Computed values

Q: What does PBEsol, with HSE06's band energies give for orthorhombic RbCdCl3 (rubidium cadmium chloride) [Pnma, orthorhombic] (carriers: electrons)?
A: The electron mobility μ_e along the most favorable axis, from full electron–phonon matrix elements is 37 cm²/(V s), the μ(m*_DOS/m_0)^(3/2) for electrons is 7 cm²/(V s), the electron momentum relaxation time is 7 fs, the abs(S) at n_e = 10¹⁸ cm⁻³ (same model) is 340 μV K⁻¹, the relative contribution of acoustic phonons to the resistivity for conduction electrons, to the nearest 5 per cent is 0.00 % and the n-type density-of-states effective mass from HSE06 bands is 0.35 m0.